r2SCAN run on CaCd4Sr5 (P4/mmm, #123) finished: theoretical density = 4.260 g/cc, mean nearest-neighbor separation = 3.533 angstrom, length of lattice vector a = 4.036 angstrom, length of lattice vector c = 22.21 angstrom, ⟨d⟩ from the Cd site to its 8 NNs = 3.494 angstrom
r2SCAN run on AuCu (Pm-3m, #221), (001) biaxial strain, ε = -1.2% finished: theoretical density = 14.82 g/cc, mean nearest-neighbor separation = 2.668 angstrom, minimum first-shell coordination distance d_min of Au = 2.668 angstrom, longest Au–neighbour distance in the first coordination sphere = 2.668 angstrom, out-of-plane strain normal to (001) = 2.972 % [experiment: unstrained AuCu (tetra-auricupride, P4/mmm): density 15.03 g/cm³]
r2SCAN run on AlCuGaTe4 (P222, #16) finished: theoretical density = 5.359 g/cc, mean nearest-neighbor separation = 2.598 angstrom, length of lattice vector a = 5.735 angstrom, b lattice parameter = 5.764 angstrom, length of lattice vector c = 6.287 angstrom, ⟨d⟩ from the Al site to its 4 NNs = 2.625 angstrom
HSE06 run on BaBi2S7Sc2 (R32, #155) finished: theoretical density = 3.300 g/cc, mean nearest-neighbor separation = 2.503 angstrom, length of lattice vector a = 6.888 angstrom, length of lattice vector c = 31.95 angstrom, ⟨d⟩ from the S site to its 2 NNs = 2.467 angstrom
r2SCAN run on Ag2GeP6Si2Sn (P1, #1), ordered, space group P1, 50% unlike pairs finished: theoretical density = 4.278 g/cc, mean nearest-neighbor separation = 2.308 angstrom, length of lattice vector a = 6.833 angstrom, b lattice parameter = 8.630 angstrom, length of lattice vector c = 8.658 angstrom
HSE06 run on BeCdSe3TeZn2 (Pm, #6) finished: theoretical density = 5.272 g/cc, mean nearest-neighbor separation = 2.429 angstrom, length of lattice vector a = 7.048 angstrom, b lattice parameter = 4.077 angstrom, length of lattice vector c = 13.72 angstrom, angle β between the conventional lattice vectors a and c = 99.94 deg
r2SCAN run on Cu3S4Sb (P-43m, #215), (110) biaxial strain, ε = -2% finished: theoretical density = 4.383 g/cc, mean nearest-neighbor separation = 2.391 angstrom, longest S–neighbour distance in the first coordination sphere = 2.444 angstrom, out-of-plane strain normal to (110) = 1.202 % [experiment: unstrained Cu3S4Sb (famatinite, I-42m): density 4.69 g/cm³ (299 K, X-ray cell volume)]
r2SCAN run on Be2Bi4PbSn (I-4, #82) finished: theoretical density = 7.773 g/cc, mean nearest-neighbor separation = 2.643 angstrom, length of lattice vector a = 6.289 angstrom, length of lattice vector c = 12.75 angstrom, ⟨d⟩ from the Bi site to its 2 NNs = 2.539 angstrom